Relaxed structures from a DFT study of these cases:
- the reaction Sn(acnac)2* + Hacnac(g) → Sn(acnac)3* + H* (on O) (acnac = 4-iminopent-2-en-2-olate) at a top Sn atom (originally bonded to 5 O) on bare rutile SnO2(110)
- a top Sn atom (originally bonded to 5 O) carrying 2 acnac (the surface has 2 H on its O atoms; acnac = 4-iminopent-2-en-2-olate) on bare rutile SnO2(110)
- a top Sn atom (originally bonded to 5 O) carrying 3 acnac (the surface has 3 H on its O atoms; acnac = 4-iminopent-2-en-2-olate) on bare rutile SnO2(110)

They can include metastable forms and reference structures, such as a clean host or a free molecule. Learned potentials proposed many of the starting structures, and made any amorphous part.

A slab (C15H27N3O99Sn48), relaxed in r2SCAN+rVV10 with the first 72 atoms held:
192
Lattice="11.7086 0 0 4.0184 10.9974 0 0 0 32.5" pbc="T T F"
O 7.163 0.916 6
O 9.784 2.749 6
O 12.405 4.582 6
O 3.318 6.415 6
O 5.939 8.248 6
O 8.56 10.081 6
Sn 5.852 0 7.164
Sn 8.473 1.833 7.164
Sn 11.095 3.666 7.164
Sn 13.716 5.498 7.164
Sn 4.628 7.331 7.164
Sn 7.25 9.164 7.164
O 9.682 0.104 7.285
O 4.644 1.728 7.286
O 12.303 1.937 7.285
O 7.265 3.561 7.286
O 3.216 3.77 7.285
O 9.886 5.394 7.286
O 5.837 5.603 7.285
O 12.507 7.226 7.286
O 8.458 7.436 7.285
O 3.42 9.059 7.286
O 11.079 9.269 7.285
O 6.041 10.892 7.286
Sn 11.706 0 7.57
Sn 2.619 1.833 7.57
Sn 5.24 3.666 7.57
Sn 7.861 5.498 7.57
Sn 10.482 7.331 7.57
Sn 13.104 9.164 7.57
O 7.163 0.916 8.616
O 9.784 2.749 8.616
O 12.405 4.582 8.616
O 3.318 6.415 8.616
O 5.939 8.248 8.616
O 8.56 10.08 8.616
O 11.706 0 9.556
O 2.619 1.833 9.556
O 5.24 3.666 9.556
O 7.861 5.499 9.556
O 10.482 7.332 9.556
O 13.103 9.165 9.556
Sn 7.163 0.916 10.634
Sn 9.784 2.749 10.634
Sn 12.405 4.582 10.634
Sn 3.317 6.415 10.634
Sn 5.939 8.248 10.634
Sn 8.56 10.081 10.634
O 9.226 0.756 10.745
O 5.099 1.077 10.744
O 11.847 2.589 10.745
O 7.72 2.91 10.744
O 2.76 4.421 10.745
O 10.341 4.743 10.744
O 5.381 6.254 10.745
O 12.962 6.576 10.744
O 8.002 8.087 10.745
O 3.875 8.409 10.744
O 10.623 9.92 10.745
O 6.496 10.242 10.744
Sn 1.308 0.916 10.898
Sn 3.929 2.749 10.898
Sn 6.551 4.582 10.898
Sn 9.172 6.415 10.898
Sn 11.793 8.248 10.898
Sn 14.414 10.081 10.898
O 11.706 0 12.166
O 2.619 1.833 12.166
O 5.24 3.666 12.166
O 7.861 5.498 12.166
O 10.482 7.331 12.166
O 13.104 9.164 12.166
O 7.137 0.913 12.72
O 9.795 2.749 12.71
O 12.418 4.576 12.745
O 3.318 6.386 12.718
O 5.953 8.251 12.722
O 8.553 10.092 12.74
Sn 8.472 1.831 13.961
Sn 11.094 3.655 14.007
Sn 2.015 5.496 14.03
Sn 4.623 7.323 13.973
Sn 7.261 9.17 14.032
Sn 9.859 10.984 14.036
O 9.639 0.159 14.118
O 7.309 3.515 14.121
O 9.939 5.338 14.13
O 5.807 5.654 14.147
O 12.547 7.162 14.148
O 8.427 7.492 14.14
O 3.449 8.994 14.11
O 11.044 9.32 14.145
O 4.681 1.683 14.175
Sn 2.623 1.816 14.235
O 12.27 1.982 14.166
Sn 5.257 3.669 14.233
O 3.188 3.812 14.204
Sn 7.877 5.502 14.22
O 6.073 10.839 14.153
Sn 15.714 10.982 14.234
Sn 10.489 7.33 14.254
Sn 13.104 9.161 14.252
O 7.17 0.95 15.305
O 9.756 2.759 15.311
O 3.328 6.41 15.334
O 5.907 8.244 15.303
O 12.391 4.573 15.382
O 8.544 10.102 15.402
H 12.707 4.027 16.129
O 7.902 5.525 16.233
O 15.681 10.932 16.243
O 2.602 1.833 16.276
O 5.34 3.667 16.275
O 10.483 7.339 16.265
O 13.113 9.192 16.265
Sn 7.175 0.948 17.28
Sn 9.869 2.711 17.304
Sn 3.2 6.366 17.346
Sn 5.871 8.259 17.276
O 5.14 1.115 17.546
O 11.804 2.598 17.513
Sn 3.921 2.796 17.55
O 7.889 8.144 17.494
O 10.605 10.02 17.502
Sn 8.539 10.11 17.471
O 6.457 10.219 17.526
O 9.181 0.807 17.6
Sn 1.206 0.93 17.613
O 7.802 2.895 17.598
Sn 6.627 4.655 17.613
O 5.334 6.299 17.605
O 3.885 8.334 17.649
O 10.251 4.695 17.681
H 11.218 4.816 17.668
Sn 9.16 6.501 17.665
O 13.017 6.617 17.737
Sn 11.837 8.237 17.703
Sn 14.392 10.061 17.724
O 2.944 4.478 17.805
O 2.677 1.776 18.875
O 5.418 3.513 18.884
O 7.84 5.58 18.882
O 10.355 7.535 18.87
O 13.019 9.303 18.935
O 4.03 10.965 18.897
H 4.953 3.863 19.669
H 11.91 5.791 19.762
H 7.266 7.625 19.825
H 9.181 9.101 19.854
C 8.549 9.991 19.931
H 11.226 10.392 19.912
H 7.064 1.181 20.188
H 5.628 8.295 20.167
C 5.207 0.169 20.405
H 1.894 4.414 20.351
H 10.284 5.403 20.356
C 6.694 8.333 20.425
C 7.193 9.749 20.369
C 6.704 0.184 20.471
C 11.347 5.309 20.562
N 1.341 3.628 20.676
C 11.762 3.889 20.746
O 4.635 1.189 20.849
N 6.397 10.681 20.784
H 13.868 10.981 20.839
Sn 2.488 1.861 20.899
C 10.775 2.928 21.031
H 9.743 3.253 21.001
H 5.45 10.374 20.987
O 3.923 3.62 21.108
H 6.525 4.522 21.138
H 5.302 5.768 21.278
C 11.052 1.628 21.421
H 6.976 0.064 21.524
H 11.563 5.859 21.485
H 6.77 7.99 21.462
O 0.531 1.169 21.591
C 9.944 0.663 21.694
H 8.997 1.176 21.846
C 5.756 4.926 21.805
C 4.711 3.884 22.082
H 10.183 0.057 22.569
H 6.24 5.279 22.714
N 2.78 1.822 22.993
C 4.65 3.295 23.343
H 2.134 1.2 23.463
C 3.706 2.352 23.767
H 5.365 3.634 24.078
C 3.738 1.904 25.201
H 4.125 0.883 25.254
H 2.731 1.896 25.621
H 4.371 2.544 25.811

A slab (C15H27N3O99Sn48), relaxed in r2SCAN+rVV10 with the first 72 atoms held:
192
Lattice="11.7086 0 0 4.0184 10.9974 0 0 0 32.5" pbc="T T F"
O 7.163 0.916 6
O 9.784 2.749 6
O 12.405 4.582 6
O 3.318 6.415 6
O 5.939 8.248 6
O 8.56 10.081 6
Sn 5.852 0 7.164
Sn 8.473 1.833 7.164
Sn 11.095 3.666 7.164
Sn 13.716 5.498 7.164
Sn 4.628 7.331 7.164
Sn 7.25 9.164 7.164
O 9.682 0.104 7.285
O 4.644 1.728 7.286
O 12.303 1.937 7.285
O 7.265 3.561 7.286
O 3.216 3.77 7.285
O 9.886 5.394 7.286
O 5.837 5.603 7.285
O 12.507 7.226 7.286
O 8.458 7.436 7.285
O 3.42 9.059 7.286
O 11.079 9.269 7.285
O 6.041 10.892 7.286
Sn 11.706 0 7.57
Sn 2.619 1.833 7.57
Sn 5.24 3.666 7.57
Sn 7.861 5.498 7.57
Sn 10.482 7.331 7.57
Sn 13.104 9.164 7.57
O 7.163 0.916 8.616
O 9.784 2.749 8.616
O 12.405 4.582 8.616
O 3.318 6.415 8.616
O 5.939 8.248 8.616
O 8.56 10.08 8.616
O 11.706 0 9.556
O 2.619 1.833 9.556
O 5.24 3.666 9.556
O 7.861 5.499 9.556
O 10.482 7.332 9.556
O 13.103 9.165 9.556
Sn 7.163 0.916 10.634
Sn 9.784 2.749 10.634
Sn 12.405 4.582 10.634
Sn 3.317 6.415 10.634
Sn 5.939 8.248 10.634
Sn 8.56 10.081 10.634
O 9.226 0.756 10.745
O 5.099 1.077 10.744
O 11.847 2.589 10.745
O 7.72 2.91 10.744
O 2.76 4.421 10.745
O 10.341 4.743 10.744
O 5.381 6.254 10.745
O 12.962 6.576 10.744
O 8.002 8.087 10.745
O 3.875 8.409 10.744
O 10.623 9.92 10.745
O 6.496 10.242 10.744
Sn 1.308 0.916 10.898
Sn 3.929 2.749 10.898
Sn 6.551 4.582 10.898
Sn 9.172 6.415 10.898
Sn 11.793 8.248 10.898
Sn 14.414 10.081 10.898
O 11.706 0 12.166
O 2.619 1.833 12.166
O 5.24 3.666 12.166
O 7.861 5.498 12.166
O 10.482 7.331 12.166
O 13.104 9.164 12.166
O 7.134 0.918 12.72
O 9.797 2.762 12.72
O 12.418 4.559 12.74
O 3.323 6.401 12.708
O 5.951 8.257 12.722
O 8.55 10.093 12.739
Sn 8.474 1.834 13.962
Sn 11.095 3.672 14.033
Sn 2.018 5.506 13.997
Sn 4.628 7.327 13.975
Sn 7.255 9.176 14.033
Sn 9.854 10.988 14.034
O 9.639 0.16 14.11
O 7.305 3.51 14.135
O 9.931 5.341 14.134
O 5.808 5.65 14.143
O 12.544 7.175 14.134
O 8.417 7.491 14.133
O 3.451 8.997 14.121
O 11.038 9.325 14.139
O 4.673 1.682 14.188
O 12.265 1.998 14.177
Sn 5.25 3.667 14.236
O 3.187 3.814 14.18
Sn 7.871 5.501 14.22
Sn 10.479 7.34 14.236
Sn 13.102 9.166 14.245
O 6.068 10.849 14.165
Sn 15.711 10.99 14.24
Sn 2.61 1.833 14.256
O 7.174 0.935 15.305
O 9.774 2.735 15.327
O 3.352 6.375 15.316
O 5.911 8.241 15.304
O 12.455 4.591 15.366
O 8.545 10.09 15.401
H 12.282 5.171 16.14
O 7.903 5.491 16.233
O 10.464 7.308 16.242
O 2.585 1.823 16.308
O 5.299 3.664 16.283
O 13.097 9.194 16.254
O 15.657 10.95 16.256
Sn 7.161 0.902 17.279
Sn 9.856 2.642 17.32
Sn 3.211 6.312 17.323
Sn 5.874 8.224 17.278
O 5.132 1.081 17.543
O 12.96 6.498 17.455
O 7.897 8.108 17.496
O 10.602 9.971 17.506
Sn 8.536 10.079 17.468
O 6.456 10.184 17.523
Sn 3.906 2.775 17.58
O 7.796 2.849 17.571
Sn 6.627 4.613 17.615
O 10.255 4.643 17.618
O 5.355 6.268 17.593
O 3.871 8.274 17.606
O 9.154 0.74 17.653
Sn 1.196 0.893 17.656
Sn 9.156 6.454 17.659
Sn 11.834 8.172 17.651
Sn 14.389 10.005 17.728
O 11.739 2.513 17.754
H 11.185 4.686 17.9
O 3.031 4.492 18.014
O 2.69 1.725 18.903
O 5.462 3.441 18.896
O 7.849 5.53 18.883
O 10.392 7.447 18.852
O 13.056 9.134 18.915
O 4.058 10.829 18.913
H 4.993 3.817 19.665
H 11.973 5.718 19.768
H 7.272 7.567 19.822
H 9.192 9.032 19.84
C 8.568 9.926 19.931
H 11.246 10.293 19.916
H 5.636 8.254 20.144
H 7.109 1.083 20.192
H 1.936 4.331 20.317
H 10.337 5.339 20.342
C 5.239 0.093 20.412
C 6.699 8.279 20.417
C 7.212 9.691 20.373
C 6.736 0.092 20.476
C 11.397 5.256 20.572
N 1.389 3.573 20.714
C 11.815 3.845 20.814
N 6.425 10.625 20.799
O 4.677 1.117 20.86
Sn 2.531 1.802 20.934
H 13.92 10.953 20.916
H 5.476 10.323 21
O 3.966 3.544 21.136
H 6.535 4.506 21.129
C 10.828 2.906 21.166
H 9.799 3.241 21.158
H 5.293 5.724 21.335
C 11.097 1.594 21.512
H 11.589 5.843 21.475
H 6.754 7.933 21.454
H 11.027 10.967 21.529
O 0.573 1.111 21.629
C 9.984 0.631 21.776
C 5.778 4.878 21.828
H 9.035 1.143 21.921
C 4.754 3.815 22.105
H 10.215 0.019 22.65
H 6.279 5.218 22.732
N 2.84 1.745 23.025
C 4.71 3.219 23.365
H 2.201 1.117 23.497
C 3.774 2.27 23.792
H 5.429 3.559 24.095
C 3.82 1.813 25.223
H 4.165 0.776 25.264
H 2.822 1.845 25.665
H 4.491 2.424 25.822

A slab (C15H27N3O99Sn48), relaxed in r2SCAN+rVV10 with the first 72 atoms held:
192
Lattice="11.7086 0 0 4.0184 10.9974 0 0 0 32.5" pbc="T T F"
O 7.163 0.916 6
O 9.784 2.749 6
O 12.405 4.582 6
O 3.318 6.415 6
O 5.939 8.248 6
O 8.56 10.081 6
Sn 5.852 0 7.164
Sn 8.473 1.833 7.164
Sn 11.095 3.666 7.164
Sn 13.716 5.498 7.164
Sn 4.628 7.331 7.164
Sn 7.25 9.164 7.164
O 9.682 0.104 7.285
O 4.644 1.728 7.286
O 12.303 1.937 7.285
O 7.265 3.561 7.286
O 3.216 3.77 7.285
O 9.886 5.394 7.286
O 5.837 5.603 7.285
O 12.507 7.226 7.286
O 8.458 7.436 7.285
O 3.42 9.059 7.286
O 11.079 9.269 7.285
O 6.041 10.892 7.286
Sn 11.706 0 7.57
Sn 2.619 1.833 7.57
Sn 5.24 3.666 7.57
Sn 7.861 5.498 7.57
Sn 10.482 7.331 7.57
Sn 13.104 9.164 7.57
O 7.163 0.916 8.616
O 9.784 2.749 8.616
O 12.405 4.582 8.616
O 3.318 6.415 8.616
O 5.939 8.248 8.616
O 8.56 10.08 8.616
O 11.706 0 9.556
O 2.619 1.833 9.556
O 5.24 3.666 9.556
O 7.861 5.499 9.556
O 10.482 7.332 9.556
O 13.103 9.165 9.556
Sn 7.163 0.916 10.634
Sn 9.784 2.749 10.634
Sn 12.405 4.582 10.634
Sn 3.317 6.415 10.634
Sn 5.939 8.248 10.634
Sn 8.56 10.081 10.634
O 9.226 0.756 10.745
O 5.099 1.077 10.744
O 11.847 2.589 10.745
O 7.72 2.91 10.744
O 2.76 4.421 10.745
O 10.341 4.743 10.744
O 5.381 6.254 10.745
O 12.962 6.576 10.744
O 8.002 8.087 10.745
O 3.875 8.409 10.744
O 10.623 9.92 10.745
O 6.496 10.242 10.744
Sn 1.308 0.916 10.898
Sn 3.929 2.749 10.898
Sn 6.551 4.582 10.898
Sn 9.172 6.415 10.898
Sn 11.793 8.248 10.898
Sn 14.414 10.081 10.898
O 11.706 0 12.166
O 2.619 1.833 12.166
O 5.24 3.666 12.166
O 7.861 5.498 12.166
O 10.482 7.331 12.166
O 13.104 9.164 12.166
O 7.136 0.912 12.719
O 9.795 2.749 12.708
O 12.418 4.576 12.744
O 3.318 6.387 12.719
O 5.953 8.252 12.722
O 8.552 10.092 12.74
Sn 8.471 1.83 13.958
Sn 11.095 3.655 14.005
Sn 2.015 5.497 14.03
Sn 4.623 7.324 13.975
Sn 7.26 9.169 14.033
Sn 9.859 10.983 14.036
O 9.638 0.157 14.117
O 7.309 3.515 14.121
O 9.94 5.338 14.131
O 5.807 5.654 14.144
O 12.547 7.162 14.149
O 8.427 7.492 14.14
O 3.449 8.994 14.11
O 11.044 9.32 14.145
O 4.682 1.684 14.174
Sn 2.623 1.817 14.233
O 12.27 1.982 14.164
Sn 5.257 3.67 14.234
O 3.188 3.813 14.201
Sn 7.876 5.502 14.221
O 6.073 10.839 14.154
Sn 15.713 10.981 14.232
Sn 10.489 7.33 14.256
Sn 13.104 9.16 14.255
O 7.17 0.948 15.303
O 9.757 2.757 15.304
O 3.327 6.411 15.336
O 5.908 8.242 15.305
O 12.392 4.574 15.381
O 8.545 10.101 15.402
H 12.711 4.024 16.125
O 7.898 5.531 16.233
O 15.678 10.929 16.24
O 2.602 1.837 16.272
O 5.337 3.675 16.275
O 10.486 7.341 16.269
O 13.116 9.186 16.271
Sn 7.174 0.949 17.279
Sn 9.867 2.709 17.295
Sn 3.201 6.366 17.348
Sn 5.873 8.258 17.28
O 5.138 1.117 17.533
O 11.8 2.599 17.509
O 7.892 8.149 17.502
O 10.605 10.021 17.508
Sn 8.538 10.116 17.471
O 6.455 10.218 17.524
O 9.18 0.805 17.592
Sn 1.202 0.929 17.6
Sn 3.924 2.799 17.551
O 7.805 2.896 17.584
Sn 6.629 4.654 17.618
O 5.334 6.298 17.608
O 10.249 4.695 17.663
H 11.215 4.816 17.651
Sn 9.161 6.503 17.665
Sn 11.839 8.236 17.714
O 3.886 8.335 17.657
Sn 14.392 10.062 17.731
O 2.937 4.476 17.804
O 13.021 6.616 17.76
O 2.67 1.767 18.859
O 5.434 3.496 18.878
O 7.841 5.585 18.882
O 10.358 7.528 18.877
O 13.019 9.308 18.944
O 4.032 10.972 18.896
H 4.983 3.799 19.693
H 11.678 5.731 19.847
H 7.338 7.656 19.845
H 9.217 9.167 19.864
C 8.568 10.046 19.936
H 11.227 10.501 19.896
H 1.643 4.328 20.127
H 7.042 1.291 20.186
H 5.689 8.296 20.178
H 10.049 5.229 20.346
C 5.201 0.244 20.404
C 6.751 8.353 20.444
C 7.225 9.776 20.388
C 6.699 0.287 20.46
N 12.873 3.56 20.589
C 11.107 5.189 20.6
C 11.589 3.788 20.78
H 3.777 6.34 20.788
N 6.413 10.691 20.816
O 4.607 1.248 20.852
Sn 2.427 1.866 20.868
O 3.772 3.664 20.926
H 5.408 5.691 20.94
H 5.476 10.362 21.028
H 13.832 10.862 20.965
C 10.665 2.81 21.186
H 9.624 3.102 21.238
H 6.978 0.157 21.51
C 11.011 1.514 21.536
C 4.466 5.84 21.478
H 6.825 8.011 21.481
O 0.509 1.094 21.622
H 11.242 5.717 21.55
C 9.955 0.502 21.846
C 3.882 4.516 21.873
H 9.006 0.975 22.094
H 4.636 6.493 22.332
H 14.297 10.859 22.667
N 2.729 2.012 22.96
C 3.511 4.279 23.194
H 2.319 1.245 23.48
C 3.007 3.069 23.695
H 3.664 5.079 23.903
C 2.788 2.948 25.177
H 1.772 2.607 25.384
H 3.476 2.204 25.587
H 2.956 3.892 25.69

A slab (C15H27N3O99Sn48), relaxed in r2SCAN+rVV10 with the first 72 atoms held:
192
Lattice="11.7086 0 0 4.0184 10.9974 0 0 0 32.5" pbc="T T F"
O 7.163 0.916 6
O 9.784 2.749 6
O 12.405 4.582 6
O 3.318 6.415 6
O 5.939 8.248 6
O 8.56 10.081 6
Sn 5.852 0 7.164
Sn 8.473 1.833 7.164
Sn 11.095 3.666 7.164
Sn 13.716 5.498 7.164
Sn 4.628 7.331 7.164
Sn 7.25 9.164 7.164
O 9.682 0.104 7.285
O 4.644 1.728 7.286
O 12.303 1.937 7.285
O 7.265 3.561 7.286
O 3.216 3.77 7.285
O 9.886 5.394 7.286
O 5.837 5.603 7.285
O 12.507 7.226 7.286
O 8.458 7.436 7.285
O 3.42 9.059 7.286
O 11.079 9.269 7.285
O 6.041 10.892 7.286
Sn 11.706 0 7.57
Sn 2.619 1.833 7.57
Sn 5.24 3.666 7.57
Sn 7.861 5.498 7.57
Sn 10.482 7.331 7.57
Sn 13.104 9.164 7.57
O 7.163 0.916 8.616
O 9.784 2.749 8.616
O 12.405 4.582 8.616
O 3.318 6.415 8.616
O 5.939 8.248 8.616
O 8.56 10.08 8.616
O 11.706 0 9.556
O 2.619 1.833 9.556
O 5.24 3.666 9.556
O 7.861 5.499 9.556
O 10.482 7.332 9.556
O 13.103 9.165 9.556
Sn 7.163 0.916 10.634
Sn 9.784 2.749 10.634
Sn 12.405 4.582 10.634
Sn 3.317 6.415 10.634
Sn 5.939 8.248 10.634
Sn 8.56 10.081 10.634
O 9.226 0.756 10.745
O 5.099 1.077 10.744
O 11.847 2.589 10.745
O 7.72 2.91 10.744
O 2.76 4.421 10.745
O 10.341 4.743 10.744
O 5.381 6.254 10.745
O 12.962 6.576 10.744
O 8.002 8.087 10.745
O 3.875 8.409 10.744
O 10.623 9.92 10.745
O 6.496 10.242 10.744
Sn 1.308 0.916 10.898
Sn 3.929 2.749 10.898
Sn 6.551 4.582 10.898
Sn 9.172 6.415 10.898
Sn 11.793 8.248 10.898
Sn 14.414 10.081 10.898
O 11.706 0 12.166
O 2.619 1.833 12.166
O 5.24 3.666 12.166
O 7.861 5.498 12.166
O 10.482 7.331 12.166
O 13.104 9.164 12.166
O 7.201 0.928 12.73
O 3.323 6.371 12.748
O 5.929 8.206 12.73
O 8.567 10.071 12.712
O 9.811 2.743 12.755
O 12.416 4.557 12.774
Sn 5.872 0.001 13.959
Sn 4.606 7.305 14.045
Sn 7.244 9.145 13.972
O 4.694 1.668 14.12
Sn 8.514 1.85 14.063
O 7.311 3.511 14.108
Sn 11.092 3.646 14.098
O 9.94 5.355 14.139
Sn 2.019 5.483 14.074
O 12.533 7.163 14.15
O 8.422 7.488 14.139
O 3.454 8.989 14.078
O 6.081 10.815 14.087
O 9.651 0.149 14.169
Sn 2.629 1.798 14.215
O 12.281 1.96 14.201
Sn 5.264 3.653 14.219
O 3.202 3.79 14.221
Sn 7.883 5.488 14.208
O 5.805 5.643 14.191
Sn 10.487 7.331 14.237
Sn 13.116 9.146 14.219
O 11.05 9.326 14.151
Sn 4.018 10.968 14.225
O 7.126 0.939 15.326
O 5.94 8.262 15.344
O 8.553 10.099 15.305
O 9.741 2.819 15.445
O 12.386 4.61 15.393
O 3.271 6.471 15.408
O 2.731 1.597 16.233
H 12.661 4.156 16.221
O 7.927 5.483 16.216
O 13.138 9.124 16.232
O 4.07 10.775 16.224
O 5.407 3.56 16.257
O 10.424 7.426 16.266
Sn 7.219 0.949 17.299
O 11.898 2.546 17.324
O 2.827 4.373 17.294
Sn 5.903 8.213 17.328
Sn 8.529 10.117 17.277
O 9.212 0.778 17.436
Sn 3.913 2.765 17.452
O 5.355 6.249 17.504
Sn 3.224 6.292 17.49
Sn 1.212 0.883 17.554
Sn 9.957 2.83 17.585
Sn 6.629 4.612 17.583
Sn 9.176 6.394 17.635
O 7.973 8.158 17.592
Sn 11.805 8.304 17.574
O 10.555 10.003 17.582
O 5.134 1.068 17.688
O 7.766 2.87 17.715
O 3.898 8.296 17.692
Sn 14.41 10.048 17.68
O 6.518 10.192 17.683
O 10.465 4.812 17.799
O 12.918 6.577 17.844
O 2.599 1.897 18.837
O 7.76 5.632 18.837
O 5.213 3.694 18.878
O 10.546 7.304 18.881
O 13.002 9.275 18.866
O 15.713 10.987 18.873
H 2.073 2.674 19.139
Sn 11.79 5.706 19.428
H 10.502 1.337 19.589
H 5.601 3.156 19.577
O 3.068 5.948 19.567
N 10.086 2.272 19.686
N 12.724 3.933 20.042
H 11.941 3.271 20.079
H 12.929 7.849 20.166
O 10.109 4.945 20.344
H 5.675 5.923 20.353
H 8.657 0.206 20.574
C 3.597 5.513 20.638
C 9.199 2.293 20.687
N 12.6 7.112 20.8
C 1.846 3.76 21.088
C 9.131 4.727 21.108
C 4.886 6.127 21.085
H 4.758 7.213 21.123
C 8.606 3.432 21.238
H 8.192 6.603 21.195
H 13.989 9.136 21.219
C 8.902 0.965 21.325
H 1.59 1.65 21.265
C 2.988 4.507 21.396
H 9.807 0.614 21.828
C 1.564 2.534 21.909
C 8.591 5.871 21.901
H 7.847 3.28 21.995
C 12.91 7.446 22.049
H 8.108 1.03 22.067
H 5.203 5.766 22.062
C 13.672 8.746 22.185
H 12.273 2.626 22.336
H 3.502 4.216 22.302
H 9.415 6.339 22.443
O 11.588 4.835 22.553
H 7.809 5.568 22.595
H 2.291 2.406 22.707
H 13.042 9.493 22.671
H 14.547 8.6 22.822
C 12.629 6.812 23.261
C 11.957 5.587 23.471
H 12.968 7.345 24.141
C 11.673 5.164 24.9
H 10.592 5.074 25.03
H 12.096 4.171 25.068
H 12.065 5.856 25.644

A slab (C15H27N3O99Sn48), relaxed in r2SCAN+rVV10 with the first 72 atoms held:
192
Lattice="11.7086 0 0 4.0184 10.9974 0 0 0 32.5" pbc="T T F"
O 7.163 0.916 6
O 9.784 2.749 6
O 12.405 4.582 6
O 3.318 6.415 6
O 5.939 8.248 6
O 8.56 10.081 6
Sn 5.852 0 7.164
Sn 8.473 1.833 7.164
Sn 11.095 3.666 7.164
Sn 13.716 5.498 7.164
Sn 4.628 7.331 7.164
Sn 7.25 9.164 7.164
O 9.682 0.104 7.285
O 4.644 1.728 7.286
O 12.303 1.937 7.285
O 7.265 3.561 7.286
O 3.216 3.77 7.285
O 9.886 5.394 7.286
O 5.837 5.603 7.285
O 12.507 7.226 7.286
O 8.458 7.436 7.285
O 3.42 9.059 7.286
O 11.079 9.269 7.285
O 6.041 10.892 7.286
Sn 11.706 0 7.57
Sn 2.619 1.833 7.57
Sn 5.24 3.666 7.57
Sn 7.861 5.498 7.57
Sn 10.482 7.331 7.57
Sn 13.104 9.164 7.57
O 7.163 0.916 8.616
O 9.784 2.749 8.616
O 12.405 4.582 8.616
O 3.318 6.415 8.616
O 5.939 8.248 8.616
O 8.56 10.08 8.616
O 11.706 0 9.556
O 2.619 1.833 9.556
O 5.24 3.666 9.556
O 7.861 5.499 9.556
O 10.482 7.332 9.556
O 13.103 9.165 9.556
Sn 7.163 0.916 10.634
Sn 9.784 2.749 10.634
Sn 12.405 4.582 10.634
Sn 3.317 6.415 10.634
Sn 5.939 8.248 10.634
Sn 8.56 10.081 10.634
O 9.226 0.756 10.745
O 5.099 1.077 10.744
O 11.847 2.589 10.745
O 7.72 2.91 10.744
O 2.76 4.421 10.745
O 10.341 4.743 10.744
O 5.381 6.254 10.745
O 12.962 6.576 10.744
O 8.002 8.087 10.745
O 3.875 8.409 10.744
O 10.623 9.92 10.745
O 6.496 10.242 10.744
Sn 1.308 0.916 10.898
Sn 3.929 2.749 10.898
Sn 6.551 4.582 10.898
Sn 9.172 6.415 10.898
Sn 11.793 8.248 10.898
Sn 14.414 10.081 10.898
O 11.706 0 12.166
O 2.619 1.833 12.166
O 5.24 3.666 12.166
O 7.861 5.498 12.166
O 10.482 7.331 12.166
O 13.104 9.164 12.166
O 7.146 0.898 12.715
O 9.796 2.759 12.712
O 12.417 4.578 12.739
O 3.327 6.425 12.724
O 8.534 10.061 12.747
O 5.954 8.257 12.754
Sn 8.468 1.826 13.959
Sn 11.093 3.676 14.008
Sn 2.024 5.512 14.008
Sn 4.642 7.343 14.037
Sn 9.848 10.985 14.004
O 9.645 0.166 14.1
O 4.677 1.679 14.147
O 7.301 3.493 14.089
O 5.798 5.648 14.131
O 3.455 9.014 14.122
Sn 7.239 9.154 14.101
O 11.045 9.322 14.149
Sn 11.701 0 14.22
Sn 2.623 1.834 14.241
O 12.272 2.004 14.172
Sn 5.246 3.666 14.237
O 3.176 3.819 14.166
O 9.926 5.348 14.167
Sn 7.85 5.485 14.223
O 12.54 7.179 14.16
Sn 10.478 7.345 14.242
O 8.422 7.474 14.175
Sn 13.111 9.171 14.218
O 6.073 10.851 14.177
O 7.169 0.916 15.315
O 9.774 2.733 15.302
O 3.32 6.413 15.325
O 12.418 4.583 15.371
O 5.904 8.237 15.418
O 8.585 10.099 15.381
H 12.113 5.121 16.129
O 7.83 5.366 16.226
O 13.128 9.253 16.224
O 15.687 10.986 16.233
O 2.641 1.819 16.285
O 5.311 3.625 16.254
O 10.524 7.318 16.282
Sn 7.176 0.892 17.294
Sn 9.747 2.828 17.281
Sn 3.236 6.32 17.33
O 8.021 8.033 17.284
Sn 8.576 10.024 17.424
Sn 1.318 0.835 17.542
Sn 9.148 6.308 17.524
Sn 5.952 8.186 17.503
O 6.546 10.185 17.468
O 9.221 0.844 17.599
O 5.149 1.009 17.622
O 11.762 2.505 17.647
Sn 3.954 2.812 17.614
O 7.723 2.831 17.648
O 10.308 4.663 17.63
O 5.309 6.237 17.61
O 13.02 6.602 17.62
Sn 11.917 8.243 17.589
O 3.885 8.315 17.633
O 10.647 9.928 17.584
H 12.213 3.369 17.654
O 2.836 4.44 17.71
Sn 6.53 4.567 17.733
Sn 14.427 10.061 17.684
O 4.075 10.967 18.848
O 2.605 1.783 18.863
O 5.318 3.508 18.933
O 7.832 5.578 18.87
O 10.551 7.218 18.909
O 13.06 9.263 18.898
H 11.09 6.446 19.149
N 8.647 9.426 19.564
C 6.45 8.413 19.877
H 9.609 9.391 19.894
H 9.636 1.865 20.043
H 13.555 6.407 20.049
H 9.407 3.657 20.053
C 7.9 8.541 20.135
H 4.975 2.435 20.234
H 6.066 7.449 20.211
H 3.751 8.687 20.344
H 11.633 1.065 20.36
C 5.725 9.517 20.477
C 9.839 2.799 20.577
O 6.283 10.628 20.63
H 6.998 1.848 20.706
N 12.05 1.876 20.838
C 11.31 2.97 20.823
H 8.302 6.608 20.822
Sn 2.418 1.778 20.866
H 6.989 0.093 20.966
N 4.502 1.852 20.959
C 11.79 4.271 21.035
H 11.056 5.066 21.012
C 13.125 4.642 21.129
C 13.49 6.091 21.099
C 4.377 9.225 21.058
O 2.413 3.826 21.195
C 8.445 7.633 21.186
C 6.729 1.06 21.411
H 9.502 7.813 21.373
H 3.872 10.135 21.368
H 9.328 2.73 21.542
H 2.75 6.247 21.571
H 12.73 6.716 21.569
C 5.26 1.111 21.719
H 4.521 8.576 21.93
H 7.87 7.745 22.109
H 7.325 1.16 22.319
C 4.763 0.37 22.82
O 2.529 1.215 22.864
C 3.489 0.484 23.344
H 9.483 10.737 23.35
H 6.303 10.074 24.38
C 7.135 10.749 24.596
H 7.966 10.181 25.009
H 2.758 0.466 25.339
